Calculated properties

Compound & Space group & Method & V/N [Å3/atom] \\
\hline
Ga5P2AsSb2 & I-4m2 & LDA & 23.2 \\